C10H8ClMnN3O2 in P-1 / r²SCAN+rVV10 / single-crystal elastic constant C44: 2.4 GPa / single-crystal elastic constant C55: 5.1 GPa / single-crystal elastic constant C66: 6.3 GPa / single-crystal elastic constant C14: -0.3 GPa / single-crystal elastic constant C15: 2.2 GPa / single-crystal elastic constant C16: -2.5 GPa